- monoclinic AlBO3 [P21/c, #14]: r²SCAN0 total magnetic moment per atom 0.00 μ_B/atom
- orthorhombic GeRuZn [Fdd2, #43]: DFT (r2SCAN) total magnetic moment per atom 0.00 μ_B/atom
- tetragonal Os5VZr4 [P4/m, #83]: DFT-PBE total magnetic moment per atom 0.00 μ_B/atom
- cubic AgF6KPd [F-43m, #216]: DFT (r2SCAN) total magnetic moment per atom 0.00 μ_B/atom
- trigonal Cl9Cr2O3Sc3 [P-3, #147]: r²SCAN+rVV10 (remark: the magnetic order is undecided) total magnetic moment per atom 0.35 μ_B/atom
- monoclinic BrIOTa [C2/m, #12]: r²SCAN+rVV10 total magnetic moment per atom 0.00 μ_B/atom
- orthorhombic GaO4Ta [Cmmm, #65]: DFT (r2SCAN) total magnetic moment per atom 0.00 μ_B/atom
- orthorhombic HfScSi2 [Amm2, #38]: DFT (r2SCAN) total magnetic moment per atom 0.00 μ_B/atom
- K2CrMoO2F4 [C2/m]: DFT-PBE total magnetic moment per atom 0.00 μ_B/atom
- trigonal F6Mn2Ni [P-31m, #162]: DFT (r2SCAN) total magnetic moment per atom 0.89 μ_B/atom
- CaAg2ZrF8 [I-4]: DFT (r2SCAN) total magnetic moment per atom 0.00 μ_B/atom
- orthorhombic MnNi4P [Pmn21, #31]: DFT (r2SCAN) total magnetic moment per atom 0.85 μ_B/atom
- monoclinic CuMnO2: r²SCAN+U+rVV10 total magnetic moment per atom 0.00 μ_B/atom
- Gd4Mg2Ni2Ag [Cmmm]: DFT (r2SCAN) total magnetic moment per atom 3.41 μ_B/atom
- trigonal AuCoSb2 [P-3m1, #164]: DFT (r2SCAN) (remark: the magnetic order is undecided) total magnetic moment per atom 0.15 μ_B/atom
- hexagonal BeMoO4 [P63mc, #186]: DFT (r2SCAN) total magnetic moment per atom 0.00 μ_B/atom
- triclinic F8Fe2LiNi [P-1, #2]: r²SCAN+U total magnetic moment per atom 0.58 μ_B/atom
- CrS [P63/mmc]: DFT (r2SCAN) total magnetic moment per atom 0.00 μ_B/atom
- YZrF7 [P21]: DFT (r2SCAN) total magnetic moment per atom 0.00 μ_B/atom
- orthorhombic CuF7V [Cmcm, #63]: r²SCAN+U total magnetic moment per atom 0.00 μ_B/atom
- tetragonal B2MoTa2 [P4/mbm, #127]: DFT (r2SCAN) total magnetic moment per atom 0.00 μ_B/atom
- orthorhombic ordered MoI0.5Br0.5Cl2 [Amm2, #38]: r²SCAN+U+rVV10 total magnetic moment per atom 0.00 μ_B/atom
- RaBa2ScS4F [I4/mcm]: DFT (r2SCAN) total magnetic moment per atom 0.00 μ_B/atom
- tetragonal ordered Mg0.5Cd0.5O [P4/mmm, #123]: DFT (r2SCAN) total magnetic moment per atom 0.00 μ_B/atom